La2GeI2 (P-3m1) by r2SCAN+rVV10 -> average in-plane hole effective mass 0.86 m₀